crystal  theory  orientation-averaged shear modulus G [GPa]  polycrystalline Young's modulus E [GPa]  Poisson's ratio (polycrystalline average)  elastic constant C11 [GPa]  elastic constant C12 [GPa]  elastic constant C13 [GPa]
CInZr2 MAX phase  HSEsol  97.4  236  0.212  288  70.1  65.7